Computed values

Compound & Space group & observed & Functional & Result \\
\hline
YGa$_{2}$AlP$_{4}$ & #6 & - & LDA & ρ 3.560 g/cm3; mean nearest-neighbour (NN) spacing 2.370 Å; length of lattice vector a 6.413 Å; cell length b 3.913 Å; cell length c 7.049 Å; β angle of the conventional unit cell 90.40 ° \\
hafnium disulphide & #14 & HfS2 (hexagonal, P-3m1): density 6 g/cm³ & LDA & ρ 7.086 g/cm3; mean nearest-neighbour (NN) spacing 2.492 Å; length of lattice vector a 5.924 Å; cell length b 6.262 Å; cell length c 6.201 Å; β angle of the conventional unit cell 98.71 ° \\
Ba$_{3}$HfSn$_{2}$O$_{9}$ & #65 & - & PBE & ρ 7.306 g/cm3; mean nearest-neighbour (NN) spacing 2.264 Å; length of lattice vector a 5.919 Å; cell length b 17.76 Å; cell length c 4.204 Å; average Sn-site bond length (6 nearest neighbors) 2.097 Å \\
Ga$_{3}$ScO$_{6}$ & #146 & - & PBE & ρ 5.496 g/cm3; mean nearest-neighbour (NN) spacing 1.967 Å; length of lattice vector a 5.142 Å; cell length c 13.86 Å; average Sc-site bond length (6 nearest neighbors) 2.129 Å \\
In2O3 & P-3m1 & In2O3 (cubic, Ia-3): density 7.18 g/cm³ (298 K) & PBE & ρ 7.095 g/cm3; mean nearest-neighbour (NN) spacing 2.181 Å; length of lattice vector a 3.444 Å; cell length c 6.325 Å; average In-site bond length (7 nearest neighbors) 2.347 Å \\
AsSb$_{3}$SeTe$_{5}$ & #8 & - & PBE+D3(BJ) & ρ 6.588 g/cm3; mean nearest-neighbour (NN) spacing 2.902 Å; length of lattice vector a 19.37 Å; cell length b 4.165 Å; cell length c 7.278 Å; β angle of the conventional unit cell 96.47 ° \\
CdFeF$_{4}$ & #123 & - & LDA & ρ 6.015 g/cm3; mean nearest-neighbour (NN) spacing 2.186 Å; length of lattice vector a 3.608 Å; cell length c 5.180 Å; average Fe-site bond length (8 nearest neighbors) 2.168 Å \\
CuHgI$_{4}$ & #115 & - & PBE+D3(BJ) & ρ 5.976 g/cm3; mean nearest-neighbour (NN) spacing 2.701 Å; length of lattice vector a 4.191 Å; cell length c 12.21 Å; average Cu-site bond length (4 nearest neighbors) 2.574 Å \\
CuTiS2 & R-3m & - & PBEsol & ρ 4.213 g/cm3; mean nearest-neighbour (NN) spacing 2.205 Å; length of lattice vector a 3.335 Å; cell length c 21.55 Å; average Ti-site bond length (6 nearest neighbors) 2.414 Å \\
SnZrSe$_{3}$ & #160 & - & PBEsol & ρ 5.064 g/cm3; mean nearest-neighbour (NN) spacing 2.651 Å; length of lattice vector a 7.312 Å; cell length c 9.493 Å; average Se-site bond length (3 nearest neighbors) 2.681 Å \\
alpha-quartz silicon dioxide & - & density 2.65 g/cm³ (α-quartz (low quartz)), a = 4.913, c = 5.405 Å (quartz, 298 K) & PBEsol & ρ 2.588 g/cm3; mean nearest-neighbour (NN) spacing 1.630 Å; length of lattice vector a 4.950 Å; cell length c 5.451 Å; shortest Si nearest-neighbor distance 1.630 Å \\
FeGe2 & Fmmm & FeGe2 (tetragonal, I4/mcm): density 7.7 g/cm³ & PBE & ρ 7.737 g/cm3; mean nearest-neighbour (NN) spacing 2.524 Å; length of lattice vector a 4.936 Å; cell length b 8.360 Å; cell length c 8.368 Å; average Ge-site bond length (15 nearest neighbors) 2.909 Å \\